{"compound": "NiSi₂ (nickel disilicide)", "space_group": "Fm3̄m", "system": "hydrogen diffusing interstitially, no tunneling, under 1 bar of H2, as if the solution stayed dilute and no compound formed", "method": "PBEsol + harmonic transition-state theory on rescaled r2SCAN geometries and vibrations", "remark": "not checked against measurements; reaching this path from the most stable site may cost more", "log10 permeability in atoms/(m·s) at 100 °C": -2.3, "log10 permeability in atoms/(m·s) at 400 °C": 7.4, "log10 permeability in atoms/(m·s) at 800 °C": 11.9}
{"compound": "fcc Cu Σ19(331)[11̄0] STGB containing a solute H atom", "system": "one solute atom per 1.11 nm²", "method": "r²SCAN", "remark": "only its sign was checked against measurements", "solute-induced change in the work of separation per solute atom in the Rice-Wang model, lowest-energy site on either fracture surface (negative = embrittling) [eV]": -0.58, "ΔW_sep per unit area with the solute on its preferred fracture surface, at the most stable site [J m⁻²]": -0.08}
{"compound": "amorphous indium gallium zinc oxide with an atomic ratio of In:Ga:Zn = 2:1:3", "system": "O atom (bonded to 2 In and 2 Zn; 3.83 Å from the defect) at interstitial H (charge -1; as H on metal; nearest metals Zn at 1.9 Å, In at 1.9 Å, Zn at 2.1 Å, Zn at 2.2 Å and In at 3.4 Å)", "method": "r²SCAN", "remark": "not checked against measurements; a learned potential made the glass; usually not the lowest form at this charge; includes a lasting rearrangement of the glass; without the cell's charged background, about 0.2 eV higher per unit of positive charge; with the core hole its sign may differ", "O 1s XPS binding energy shift (initial-state approximation) referenced to the mean of all O sites in the defect-free film [eV]": -0.43, "O 1s binding energy shift without final-state effects, relative to the same atom in the absence of the defect [eV]": -0.50}
{"compound": "clean Cu₂O(111) surface", "system": "C atom (in C2H5; bonded to 3 H and C) of reacted AlEt3 (split into C4H10Al (on Cu and O) and C2H5O (with O from the slab, with no bond to the surface)), coverage 0.81 per nm²", "method": "r2SCAN ΔSCF on r2SCAN+rVV10 geometries", "remark": "not checked against measurements; another termination may be more stable; the surface is metastable, as it has a lower form; other products may be lower", "C 1s binding energy shift relative to C bonded to 3 H and C in gas-phase AlEt3 [eV]": -0.35, "ΔEIS(C 1s) vs. C bonded to 3 H and C in gaseous AlEt3 [eV]": 1.12, "final-state (screening) contribution to the C 1s binding-energy shift relative to C bonded to 3 H and C in gaseous AlEt3 [eV]": -1.47}
{"compound": "aqueous oxidation of the Si-Si bond of SiH(OH)-SiH2 in the ring SiH(OH)(SiH2)5 (a cluster model of amorphous silicon) by H2O2", "system": "3 further explicit waters, etchant at 1 mol/L, multistep oxidation", "method": "r2SCAN-D4/SMD//B3LYP-D4", "remark": "this method missed its lab check; the change with temperature is unreliable", "base-10 logarithm of the per-bond Eyring rate in s⁻¹ at 80 °C and an etchant concentration of 1 mol L⁻¹": 0.9}
{"compound": "H-terminated Si(100)-(2×1) (one H per dimer atom)", "system": "band of the bend of SiH bonded to three Si (12 modes per cell) at the reacting site before the step Si-H* + Ru(EtCp)(dmpd) → Si-Ru(EtCp)* + Hdmpd (dmpd = 2,4-dimethylpentadienyl), 1.2 nm² cell", "method": "r2SCAN+rVV10", "remark": "not checked against measurements", "absolute IR intensity A per cell (E-field perpendicular to the surface) [km/mol]": 1.2}
{"compound": "alpha-aluminium oxide", "system": "lanthanum-carbon pair (LaAl–CO), charge -1, spin 1/2, about C1 symmetry, nucleus: La with 7 O at 2.15 to 3.03 Å and 1 C at 2.32 Å, part of the defect, 2.32 Å from the atom with the most spin", "method": "DD-PBE0 on HSE06 geometries", "atomic spin population (Voronoi partitioning) [electrons]": 0.092}
{"compound": "amorphous InGaZnO₄ surface with 6.9 OH groups per nm²", "system": "loss peak (mostly the O-H stretch of OH bonded to Ga and Mo) in the infrared difference spectrum (after less before, reacting groups only, field normal to the surface, 20 cm-1 line width) of the step O-H* + O-MoO2Cl* → (O)2MoO2* + HCl (earlier: MoO2Cl2 binds at O-H and loses Cl as HCl), 1.2 nm² cell", "method": "r2SCAN+rVV10", "remark": "not checked against measurements; one small patch, and a learned potential made the glass; the product may have lower forms", "IR int. loss (normalized per cell, height-matched single line) [km/mol]": 17}
{"compound": "amorphous In-Zn oxide (In:Zn = 1:2)", "system": "O atom (bonded to 1 In and 3 Zn; 3.14 Å from the defect) at an O vacancy holding one H (charge +1; as H on metal; the missing O was bonded to 4 Zn; nearest metals Zn at 1.9 Å, Zn at 1.9 Å, Zn at 2.4 Å, Zn at 3.1 Å and Zn at 3.2 Å)", "method": "r²SCAN", "remark": "not checked against measurements; a learned potential made the glass; without the cell's charged background, about 0.2 eV higher per unit of positive charge; with the core hole its sign may differ", "O 1s XPS binding energy shift (initial-state approximation) referenced to the mean of all O sites in the defect-free film [eV]": 0.23, "O 1s binding energy shift without final-state effects, relative to the same atom in the absence of the defect [eV]": -0.11}
{"compound": "decomposition CH₃OH* → CH₃* + OH* at 2.3 (EtCp) nm⁻² precoverage on Mo(110)", "system": "1.75 nm² cell", "method": "RPBE//rev-vdW-DF2", "remark": "not checked against measurements", "reaction energy at infinite separation of the adsorbed species [eV]": -0.93}
{"compound": "phosphorus-doped oxide (PSG) with 1 P per 8 Si (Si₃₂P₄O₇₄ cell)", "system": "reaction P-O + HBr → P-Br + H-O of one molecule with one P-O bond, at one 1.54 Å bond picked as typical, with the attacked P bonded to 4 O, and the leaving O to 1 P and 1 Si at an angle of 157° to the bond", "method": "rev-vdW-DF2 on r2SCAN+rVV10 geometries", "remark": "barely checked against measurements; the glass is a bond-switching model; probably about 0.2 eV too low, to judge by coupled cluster on molecules", "barrier height ΔE‡ relative to the infinitely separated molecule and glass [eV]": 1.95, "barrier to reaction from the molecule's energetically most favourable state beside the bond [eV]": 2.34}
{"compound": "m-hafnium dioxide", "system": "hydrogen-tungsten pair (Hᵢ–W_Hf), charge 0, spin 1/2, about C1 symmetry, nucleus: Hf with 7 O at 2.04 to 2.26 Å, 3.34 Å from the atom with the most spin", "method": "HSE06", "remark": "hardly checked against measurements for such a metal; the isotropic part lacks core polarization", "¹⁷⁷Hf A-tensor eigenvalue of smallest magnitude [MHz]": 8.70, "¹⁷⁷Hf A-tensor eigenvalue of intermediate magnitude [MHz]": 9.31, "largest-magnitude principal value of the ¹⁷⁷Hf hyperfine tensor [MHz]": 9.82}
{"compound": "transition state of the gas-phase ligand exchange Mo(CH2CHCH2)Cp(CO)2 + GeH4 → MoHCp(CO)2 + GeH3CH2CHCH2", "system": "singlet path, step 1 of 2", "method": "ωB97X-D3(BJ)", "scissile Mo–C bond distance [Å]": 2.23, "Mayer bond order of the Mo–C bond broken in the reaction": 1.05, "scissile Ge–H bond distance [Å]": 1.54, "Mayer bond order of the Ge–H bond broken in the reaction": 0.89, "d(Mo–H) for the bond formed by the reaction [Å]": 2.65, "MBO of the Mo–H bond that forms in the reaction": 0.07}
{"compound": "alpha-quartz SiO2", "space_group": "P3221", "system": "Hf on Si's site next to S on O's site, charge -1, spin 1/2, about C1 symmetry, nucleus: S with 1 Si at 2.06 Å and 1 Hf at 2.42 Å, part of the defect, 2.42 Å from the atom with the most spin", "method": "HSE06", "remark": "this charge is never the stable one; the isotropic part lacks core polarization", "smallest-magnitude principal value of the ³³S hyperfine tensor [MHz]": -1.72, "intermediate-magnitude principal value of the ³³S hyperfine tensor [MHz]": -2.13, "largest-magnitude principal value of the ³³S hyperfine tensor [MHz]": 37.4}
{"compound": "O on C's site near the interface of SiO2 on the polar faces of 4H-SiC", "system": "0.5 Å into the 4H-SiC from interface 1, the Si face, (0001), of 4H-SiC against SiO2, at a site bonded to 4 Si", "method": "HSE06", "remark": "one site in one model; its depth differs with its charge; this method missed its lab check; includes rebonding", "vertical 0 → +1 trap level referenced to the VBM of 4H-SiC [eV]": 0.12, "E_relax after vertical transition (0 → +1) [eV]": 1.85, "mass-weighted displacement ΔQ between charge states +1 and 0 [amu^½ Å]": 7.4}
{"compound": "C ingress at the Sc-terminated (010) face of ScSi", "system": "axes c < a < b, 1.7 C atoms/nm², from its most stable site on the surface to that up to 2.15 Å deep", "method": "rev-vdW-DF2 + harmonic transition-state theory", "remark": "not checked against measurements; run without spin, though it may be magnetic", "log₁₀[k(200 °C)/s⁻¹]": 5.1, "log₁₀[k(300 °C)/s⁻¹]": 6.4, "log₁₀[k(400 °C)/s⁻¹]": 7.4}
{"compound": "the second transition state in the aqueous cleavage of the Si-N bond of Si(OH)3-NHSiH3 (a cluster model of silicon nitride) by water", "system": "6 further explicit waters, in pure water, associative path; at this point: Si-N breaks", "method": "ωB97M-V/SMD//B3LYP-D4", "Si–N(leaving group) Wiberg bond index": 0.20, "central Si atomic charge (IAO) [e]": 1.84, "intrinsic atomic orbital (IAO) charge of the departing nitrogen [e]": -0.97}
{"compound": "AlN (aluminum nitride)", "system": "titanium interstitial (Tiᵢ), charge +2, 2 unpaired electrons", "method": "r²SCAN", "Ti–Al distance to the 2 nearest Al neighbors [Å]": 2.34, "Ti–Al bond-stretching stiffness for each of the 2 Al atoms closest to Ti [eV/Å²]": 10.3, "Ti–Al distance (3rd nearest Al atom) [Å]": 2.41, "k_stretch(Ti–Al) for the 3rd nearest Al [eV/Å²]": 9.2, "Ti–N distance (6th nearest N atom) [Å]": 2.44, "k_stretch(Ti–N) for the 6th nearest N [eV/Å²]": -0.1}
{"compound": "subsurface hydrogen occupying an interstitial position in Ru(101̄0)", "system": "the most weakly bound atom of an adsorbed layer of 10.1 H atoms/nm² (7 per cell), with the others left on the surface, most stable site up to 2.15 Å deep", "method": "BEEF-vdW on rescaled rev-vdW-DF2 geometries", "remark": "the same calculation in rev-vdW-DF2 missed its lab check on pure metals", "ΔE vs. H(ads) [eV]": 0.82}
{"compound": "m-ZrO₂(1̄11), clean surface", "system": "etch step *OH + *OH → *O + H2O(g) (H2O forming from OH and a neighbouring OH; once the site has reacted with 2 HF), 1.33 nm² cell", "method": "rev-vdW-DF2//r2SCAN+rVV10", "remark": "not checked against measurements; the initial surface may have a lower form", "reaction energy to the separated products [eV]": 2.57, "ΔE_rxn before desorption of the products [eV]": 0.92}
{"compound": "pristine Al(111)", "system": "ordered monolayer of the amine C12H27N (R-NH2 → RNH2*, R = dodecyl), 3.63 molecules per nm², 1 per cell", "method": "rev-vdW-DF2", "remark": "this kind of calculation missed its lab check", "height of the monolayer's topmost atom above that of the uncoated surface, excluding hydrogen atoms [Å]": 12.3}
{"compound": "amorphous indium gallium zinc oxide with an atomic ratio of In:Ga:Zn = 2:3:1", "system": "O atom (neighbours Ga at 1.88 Å (which has 5 O), Ga at 1.97 Å (5 O), In at 2.14 Å (6 O), In at 2.26 Å (6 O)), defect-free, quenched sample 3, 1 eV broadening, energy scale calibrated to ZnO's measured peak", "method": "r2SCAN with half a core hole", "remark": "not checked against measurements; a learned potential made the glass", "O K-edge σ_abs at peak 1 of 4 [Mb]": 1.01, "O K-edge XAS intensity at the top of peak 2 of 4 (as a cross section) [Mb]": 1.06, "O K-edge XANES peak cross-section (peak 3 of 4) [Mb]": 0.80, "σ_peak (O K-edge, peak 4 of 4) [Mb]": 0.55}
{"compound": "lone Cr adatom at a step of Rh(100) whose edge runs along a close-packed row", "method": "PBEsol", "remark": "functionals disagree on its spin", "total-energy difference, adatom at the base of the step minus adatom on the terrace [eV]": -0.399}
{"compound": "amorphous indium zinc oxide with an atomic In:Zn ratio of 1:1", "system": "In atom (with a share of the trapped electrons; neighbours O at 2.08, 2.09 and 2.10 Å; nearest metal Zn at 2.60 Å; 1.22 Å from the defect) at an O vacancy (charge 0; the missing O was bonded to 1 In and 2 Zn; nearest metals In at 1.2 Å, Zn at 1.8 Å, Zn at 1.8 Å, In at 3.4 Å and Zn at 3.5 Å)", "method": "HSE06 ΔSCF on r2SCAN geometries", "remark": "not checked against measurements; a learned potential made the glass", "In 3d chemical shift in binding energy, referenced to the average of all In sites in the defect-free film [eV]": -0.24}